First-principles data

formula	symmetry	system	method	remark	result
ZrSiO4	I41/amd	vacancy of O next to interstitial H, charge +1, atom: Si with 1 H at 1.52 Å and 3 O at 1.61 Å, 1.5 Å from the defect	PBEsol ΔSCF on r²SCAN geometries	such values missed their lab check; the H fills the vacancy; the frozen core may make Si's shifts 10 to 20% too large	binding-energy shift of the Si 2p photoemission peak from its position in the defect-free material 0.38 eV
SiO₂ on (001) silicon under 1.5% in-plane biaxial compression	-	Si atom (bonded to 4 Si at 2.33 to 2.34 Å; 2.6 Å from the defect's centre; 8.9 Å into the Si from the other interface) at interstitial H (charge -1; 9.0 Å into the Si from the interface) in a stack	r²SCAN ΔSCF on HSE06 geometries	atoms' shifts narrowly missed their lab check; one small model of the interface; the frozen core made Si's shifts 12% too large in test molecules	Si 2p core-level shift relative to the mean binding energy inside defect-free Si -0.56 eV
4H-SiC	P63mc	Ti on Si's site next to interstitial C, 4H polytype, charge +2, on the Si site with 4 C at 1.88 to 1.89 Å and the C site with 4 Si at 1.89 Å, atom: Si with 4 C at 1.84 to 1.89 Å, 1.9 Å from the defect	HSE06 ΔSCF on r²SCAN geometries	such values missed their lab check; the frozen core may make Si's shifts 10 to 20% too large	ΔEB(Si 2p) relative to the same site in the perfect lattice 1.24 eV; Si 2p core-level shift with respect to the site-averaged pristine bulk value 1.26 eV
HfO₂/SiO₂ dielectric stack on the (001) surface of Si₀.₇₅Ge₀.₂₅ constrained in plane to the Si lattice constant	-	Si atom (bonded to 1 P at 2.33 Å, 2 Si at 2.37 to 2.39 Å and 1 Ge at 2.41 Å; bonded to the added P; 4.5 Å into the Si0.75Ge0.25 from the Si0.75Ge0.25/SiO2 interface at the channel's upper face) at P on Si's site with added H (charge 0; 1.9 Å into the Si0.75Ge0.25 from the Si0.75Ge0.25/SiO2 interface at the channel's upper face) in a stack	PBEsol ΔSCF on HSE06 geometries	atoms' shifts narrowly missed their lab check; one small model of the interface; the alloy is an ordered stand-in; the frozen core made Si's shifts 12% too large in test molecules	Si 2p CLS vs. the mean BE in the defect-free Si₀.₇₅Ge₀.₂₅ interior 0.60 eV; ΔE_init(Si 2p) relative to the mean binding energy inside defect-free Si₀.₇₅Ge₀.₂₅ 0.61 eV; core-hole relaxation part of the Si 2p chemical shift with respect to the mean line inside the defect-free Si₀.₇₅Ge₀.₂₅ -0.01 eV